When the recoil ejection of F from the surface of HF-modified Si(100) (6.8 HF nm⁻² added to the bare p(2×2) buckled-dimer surface) (PKA: outermost F with 1 F–Si bond to the surface, direction: outward normal, cell: 1.18 nm², temperature: 0 K) is calculated with r²SCAN+rVV10 on r²SCAN geometries (remark: the same calculation in r2SCAN missed its lab check on differences between elements' cohesive energies), the energy cost of removing a neutral fluorine atom with all atomic positions fixed is 6.76 eV.